crystal	space group	functional	result
Sr3Au6Sn2Si	#164	DFT (r2SCAN)	interband ε2 (0.5 eV) 31; interband ε2 (0.75 eV) 27; interband ε2 (1 eV) 30; interband ε2 (1.25 eV) 27; interband ε2 (1.5 eV) 18; interband ε2 (2 eV) 14
Ta2Pd9Ga	#123	DFT (r2SCAN)	interband ε2 (3 eV) 23; interband ε2 (5 eV) 7.6
Ag4Zn	Immm	DFT (r2SCAN)	interband ε2 (3 eV) 3.0; interband ε2 (5 eV) 3.7
ZrPd2Si2	#36	DFT (r2SCAN)	interband ε2 (0.5 eV) 41; interband ε2 (0.75 eV) 55; interband ε2 (1 eV) 37; interband ε2 (1.25 eV) 26; interband ε2 (1.5 eV) 24; interband ε2 (2 eV) 16
Ti8C4O3N	#166	DFT (r2SCAN)	interband ε2 (3 eV) 6.0; interband ε2 (5 eV) 9.0
PtCuZnAl	#216	DFT (r2SCAN)	interband ε2 (3 eV) 10; interband ε2 (5 eV) 6.3
YNi3B	#74	DFT (r2SCAN)	interband ε2 (3 eV) 10; interband ε2 (5 eV) 6.5
Zr3Cu2In3	#189	DFT (r2SCAN)	interband ε2 (0.5 eV) 25; interband ε2 (0.75 eV) 22; interband ε2 (1 eV) 29; interband ε2 (1.25 eV) 43; interband ε2 (1.5 eV) 35; interband ε2 (2 eV) 21
YGaI	#164	r2SCAN+rVV10	interband ε2 (0.5 eV) 0.31; interband ε2 (0.75 eV) 1.4; interband ε2 (1 eV) 6.4; interband ε2 (1.25 eV) 11; interband ε2 (1.5 eV) 6.5; interband ε2 (2 eV) 17
YIrAl5	#123	DFT (r2SCAN)	interband ε2 (0.5 eV) 29; interband ε2 (0.75 eV) 26; interband ε2 (1 eV) 21; interband ε2 (1.25 eV) 22; interband ε2 (1.5 eV) 22; interband ε2 (2 eV) 18
La8GeAs3Te4	#166	r2SCAN+rVV10	interband ε2 (3 eV) 6.9; interband ε2 (5 eV) 9.1
Sr2Pd6GaP	#166	DFT (r2SCAN)	interband ε2 (3 eV) 11; interband ε2 (5 eV) 4.6
ScTi5Fe6	Immm	DFT (r2SCAN)	interband ε2 (0.5 eV) 7.3; interband ε2 (0.75 eV) 3.2; interband ε2 (1 eV) 12; interband ε2 (1.25 eV) 21; interband ε2 (1.5 eV) 23; interband ε2 (2 eV) 37
ZrPdCuGa	#216	DFT (r2SCAN)	interband ε2 (3 eV) 11; interband ε2 (5 eV) 15
TbAl4	#74	DFT (r2SCAN)	interband ε2 (0.5 eV) 82; interband ε2 (0.75 eV) 62; interband ε2 (1 eV) 50; interband ε2 (1.25 eV) 44; interband ε2 (1.5 eV) 41; interband ε2 (2 eV) 37
SrCaPd2Zn	#44	DFT (r2SCAN)	interband ε2 (3 eV) 6.2; interband ε2 (5 eV) 4.1